DFT results

At the r2SCAN+rVV10 level, a surface Ru atom (bonded to 6 Al and 4 Ru, and to 2 C of the adsorbate; 0.2 Å above the adsorbate-free surface's top heavy atom; one of 2 alike) beside intact adsorbed (benzene)(1,3-cyclohexadiene)ruthenium on bare RuAl (110) substrate (θ = 1.00 nm⁻²) (remark: partly dissociated, with a bond stretched by over 18%; at best metastable, as a reacted form is lower) shows a shortest Ru-Al bond distance of 2.57 angstrom, a largest bonded Ru–Al distance of 2.74 angstrom, a minimum Ru–Ru bond length of 2.97 angstrom, a largest bond length d(Ru–Ru) of 3.18 angstrom, a minimum substrate–adsorbate bond length d(Ru–C) of 2.22 angstrom and a maximum Ru–C bond distance to the adsorbate of 2.28 angstrom.